Ba2WInO6 in Fm-3m, no. 225, point defect Cs_Ba, 1 in 8; BLYP; DOS within ~0.4 eV of E_F 0.548 states/eV per atom
La2Pt3SnSi4 in C222, no. 21, point defect Ga_Si (site 2 of 3), 1 in 12; r²SCAN; DOS within ~0.4 eV of E_F 0.312 states/eV per atom
Au3Ag2Zn2 in C2/m, no. 12, point defect Cu_Zn, 1 in 8; r²SCAN; DOS within ~0.4 eV of E_F 0.245 states/eV per atom
Ti2AlO in P63/mmc, no. 194; WC; DOS within ~0.4 eV of E_F 0.604 states/eV per atom